Computed values

Crystal & Space group & System & Theory & Result \\
\hline
WTi$_4$C$_5$ & R-3m & +3.6% [0001] uniaxial strain & DFT (PBE) & N(E) within ~0.2 eV of E$_F$ 0.217 states/eV per atom; strain energy per atom 17.92 meV atom⁻¹; uniaxial stress (tension positive) 15.73 GPa \\
Sr$_2$ZnBi$_2$ & Ibam & +1.2% [001] uniaxial strain & SevenNet-l3i5 (machine-learned potential) & strain energy per atom 0.462 meV atom⁻¹; uniaxial stress (tension positive) 0.345 GPa \\